Formula & Symmetry & Method & Result \\
\hline
InTlRb2O4 & P2/m, no. 10 & r²SCAN with spin–orbit coupling & energy separation of the spin-split valence bands 0.00 meV; valence-band spin-splitting coefficient α 0.00 eV Å; spin splitting of the conduction band 0.00 meV; spin-splitting coefficient α for conduction electrons 0.00 eV Å \\
AsO2 & P2_1/m, no. 11 & r²SCAN with spin–orbit coupling & energy separation of the spin-split valence bands 0.00 meV; valence-band spin-splitting coefficient α 0.00 eV Å; spin splitting of the conduction band 0.00 meV; spin-splitting coefficient α for conduction electrons 0.00 eV Å \\
SnRbCl2F & P2_1/m, no. 11 & r²SCAN with spin–orbit coupling & energy separation of the spin-split valence bands 0.00 meV; valence-band spin-splitting coefficient α 0.00 eV Å; spin splitting of the conduction band 0.00 meV; spin-splitting coefficient α for conduction electrons 0.00 eV Å \\
PON & I212121 & r²SCAN with spin–orbit coupling & energy separation of the spin-split valence bands 0.00 meV; spin splitting of the conduction band 0.00 meV \\
BiBa3O3Cl3 & Pnma, no. 62 & r²SCAN with spin–orbit coupling & energy separation of the spin-split valence bands 0.00 meV; valence-band spin-splitting coefficient α 0.00 eV Å; spin splitting of the conduction band 0.00 meV; spin-splitting coefficient α for conduction electrons 0.00 eV Å \\
BiNaK2Br6 & P2_1/c, no. 14 & r²SCAN with spin–orbit coupling & energy separation of the spin-split valence bands 0.00 meV; valence-band spin-splitting coefficient α 0.00 eV Å; spin splitting of the conduction band 0.00 meV; spin-splitting coefficient α for conduction electrons 0.00 eV Å \\
ZrCaO3 & P4mm, no. 99 & r²SCAN with spin–orbit coupling & energy separation of the spin-split valence bands 0.00 meV; spin splitting of the conduction band 0.00 meV \\
Nb3SIBr3Cl3 & P3m1, no. 156 & r²SCAN with spin–orbit coupling & energy separation of the spin-split valence bands 16 meV; valence-band spin-splitting coefficient α 0.07 eV Å; spin splitting of the conduction band 0.00 meV \\
Pt2AgSe3 & P-3m1, no. 164 & r²SCAN with spin–orbit coupling & energy separation of the spin-split valence bands 0.00 meV; valence-band spin-splitting coefficient α 0.00 eV Å; spin splitting of the conduction band 0.00 meV; spin-splitting coefficient α for conduction electrons 0.00 eV Å \\
WAlAcO6 & P-31c, no. 163 & r²SCAN with spin–orbit coupling & energy separation of the spin-split valence bands 0.00 meV; valence-band spin-splitting coefficient α 0.00 eV Å; spin splitting of the conduction band 0.00 meV; spin-splitting coefficient α for conduction electrons 0.00 eV Å \\
Sn2PaNa3Se6 & C2/m, no. 12 & r²SCAN with spin–orbit coupling & energy separation of the spin-split valence bands 0.00 meV; valence-band spin-splitting coefficient α 0.00 eV Å; spin splitting of the conduction band 0.00 meV; spin-splitting coefficient α for conduction electrons 0.00 eV Å \\
LiNa2RbCl4 & Cmcm, no. 63 & r²SCAN with spin–orbit coupling & energy separation of the spin-split valence bands 0.00 meV; valence-band spin-splitting coefficient α 0.00 eV Å; spin splitting of the conduction band 0.00 meV; spin-splitting coefficient α for conduction electrons 0.00 eV Å \\
Al2GaBiSe6 & C2/c, no. 15 & r²SCAN with spin–orbit coupling & energy separation of the spin-split valence bands 0.00 meV; valence-band spin-splitting coefficient α 0.00 eV Å; spin splitting of the conduction band 0.00 meV; spin-splitting coefficient α for conduction electrons 0.00 eV Å \\
AgH3F6 & P-1, no. 2 & r²SCAN with spin–orbit coupling & energy separation of the spin-split valence bands 0.00 meV; valence-band spin-splitting coefficient α 0.00 eV Å; spin splitting of the conduction band 0.00 meV; spin-splitting coefficient α for conduction electrons 0.00 eV Å \\
CaRb2P2O6 & R-3m, no. 166 & r²SCAN with spin–orbit coupling & energy separation of the spin-split valence bands 0.00 meV; valence-band spin-splitting coefficient α 0.00 eV Å; spin splitting of the conduction band 0.00 meV; spin-splitting coefficient α for conduction electrons 0.00 eV Å \\
La2O3 & R-3, no. 148 & r²SCAN with spin–orbit coupling & energy separation of the spin-split valence bands 0.00 meV; valence-band spin-splitting coefficient α 0.00 eV Å; spin splitting of the conduction band 0.00 meV; spin-splitting coefficient α for conduction electrons 0.00 eV Å \\